r²SCAN+rVV10 run on tetragonal RbKH2Br4 (space group I422) finished: me* = 0.36 mₑ
r²SCAN+rVV10 run on Ba11Bi10 (space group I4/mmm) finished: total ms (with SOC) = 0.00 μB per formula unit
r2SCAN meta-GGA run on cubic Sr2FeGeO6 (space group Fm-3m) finished: average spin moment per Fe atom including induced moments = 3.99 μ_B
r²SCAN+rVV10 run on Sc3SnTe2 (space group C2/m) finished: mean atomic volume = 25.3 Å³ per atom
r2SCAN meta-GGA run on orthorhombic Sr3Ag2Sn (space group Cmmm) finished: reflectance (λ = 450 nm) = 43 %, reflectance (λ = 550 nm) = 50 %, reflectance (λ = 633 nm) = 53 %, reflectance (λ = 650 nm) = 55 %
r2SCAN meta-GGA run on Zr4TiNi (space group P4/mcc) finished: unsigned quadrupole coupling constant (QCC) of Ti = 27.4 MHz, maximum titanium nuclear quadrupole resonance (NQR) frequency = 5.87 MHz, principal component of the electric field gradient at the nickel site = 2.44 ×10²¹ V/m², EFG asymmetry parameter η at the Ni site = 0.00, unsigned quadrupole coupling constant (QCC) of Ni = 9.56 MHz, maximum nickel nuclear quadrupole resonance (NQR) frequency = 4.78 MHz
r2SCAN meta-GGA run on rhombohedral Ca4N2HBr (space group R-3m) finished: mean atomic volume = 18.1 Å³ per atom
r²SCAN+rVV10 run on triclinic C20H15NO (space group P-1) finished: principal component of the electric field gradient at the oxygen site = -16.5 ×10²¹ V/m², EFG asymmetry parameter η at the O site = 0.04, unsigned quadrupole coupling constant (QCC) of O = 10.2 MHz, maximum oxygen nuclear quadrupole resonance (NQR) frequency = 3.06 MHz, principal component of the electric field gradient at the nitrogen site = -2.89 ×10²¹ V/m², EFG asymmetry parameter η at the N site = 0.17
r2SCAN meta-GGA run on hexagonal V4AuGaN2 (space group P-6m2) finished: ε1 at 633 nm = 3.5, optical dielectric constant (imaginary part, 633 nm) = 27
r2SCAN meta-GGA run on tetragonal Mn3Co4Ga (space group I4/mmm) finished: shear elastic modulus = 116 GPa, Young's modulus E = 290 GPa, Poisson's coefficient ν = 0.26, crystal density = 8.54 g/cm³, B = 198 GPa, universal anisotropy factor AU = 0.71
r²SCAN+U run on MnFe2F6 (space group P42/mnm) finished: stiffness coefficient c11 = 119 GPa, stiffness coefficient c12 = 94.6 GPa, stiffness coefficient c13 = 87.1 GPa, stiffness coefficient c33 = 169 GPa, stiffness coefficient c44 = 32.0 GPa, stiffness coefficient c66 = 78.6 GPa
r2SCAN meta-GGA run on Zr5Ag (space group P4/mmm) finished: B0 = 96 GPa
HSE06 hybrid DFT run on monoclinic NiFeCl5 (space group C2/c) finished: calculated VBM–CBM gap = 2.41 eV
r2SCAN meta-GGA run on rhombohedral PtTi3Se6 (space group R-3) finished: imaginary part of the interband dielectric function at 0.5 eV = 54, imaginary part of the interband dielectric function at 0.75 eV = 40, imaginary part of the interband dielectric function at 1 eV = 23, imaginary part of the interband dielectric function at 1.25 eV = 14, imaginary part of the interband dielectric function at 1.5 eV = 12, imaginary part of the interband dielectric function at 2 eV = 12
r²SCAN shifted to the HSE06 gap with spin–orbit coupling run on rhombohedral SbAsTeSe2 (space group R3m) finished: calculated optical absorption onset relative to Eg = 0.27 eV, optical absorption edge at 10 μm⁻¹ (direct transitions only) = 1.07 eV, direct contribution to the absorption coefficient at 589 nm = 73 per μm, ideal solar cell efficiency for a 0.5 μm thick absorber with direct absorption only = 6.1 %
r²SCAN+rVV10 run on monoclinic Ba2AsTe5 (space group Cm) finished: average volume of barium atoms by Bader partitioning = 29.1 Å3, average volume of arsenic atoms by Bader partitioning = 25.3 Å3, average volume of tellurium atoms by Bader partitioning = 41.4 Å3